{"formula": "Pt", "sg": "Fm3̄m, No. 225", "case": "kink in the B step (close-packed, with a triangular microfacet) on the (111) surface, derived from the unreconstructed high-index (17 19 9) face with one kink every 12.5 Å and 8.0 Å wide terraces", "xc": "DFT (PBEsol)", "decrease in kink formation energy upon structural relaxation [meV]": -3}